InGaZnO4 in P2/m, N on O's site next to a vacancy of In, with its cations ordered, in its lowest form at each charge; HSE (remark: not checked against measurements); relaxation volume for q = +1, EF at the VBM: 7.5 Å³; charge-state +1 relaxation volume, Fermi level pinned to the conduction band edge: 11.2 Å³
amorphous MoO3 surface bearing 4.1 OH groups per square nanometer, a model of the native oxide on Mo metal, reaction O-H* + Ru(tmm)(CO)3 → O-Ru(CO)3(tmm·H)* (Ru(tmm)(CO)3 = tricarbonyl(trimethylenemethane)ruthenium), 1.46 nm² surface unit cell, gas-phase pressure of 10 Pa; transition-state theory on r2SCAN+rVV10 (remark: this method missed its lab check on sticking probabilities; one patch of a glass that a learned potential made); Arrhenius activation energy of the surface reaction starting from the adsorbed state at 250 °C: 0.73 eV; log10 of the prefactor of the reaction from the adsorbed state in s⁻¹ at 250 °C: 12.9; log10[k(250 °C)/s⁻¹] for the adsorbed precursor state reacting: 5.9; log kb (base 10, backward reaction, s⁻¹) at 250 °C: 0.7; log10(forward TOF / s⁻¹) at 250 °C, without the back reaction: -0.9
the gas-phase dissociation MoCpF → MoCp + F; CCSD(T)//ωB97X-D3(BJ) (remark: not checked against measurements; some of this molecule's thresholds have a large triples correction); dissociation energy at 0 K: 6.58 eV
amorphous Si44O66 cell representing SiOₓ at x = 1.5, reaction Si-O + HF → Si-F + H-O of one molecule with one Si-O bond, product of attack on a representative 1.64 Å Si–O bond, attacked Si initially coordinated by 4 O, leaving O by 2 Si at 124° to that bond; r2SCAN+rVV10 (remark: the glass is a bond-switching model); r(Si_attacked–O_leaving): 3.99 Å; d(Si–F) between the attacked atom and the F from the molecule: 1.61 Å; distance between the attacking molecule's fluorine and the transferring hydrogen: 2.03 Å; distance between the leaving O and the transferred H: 0.96 Å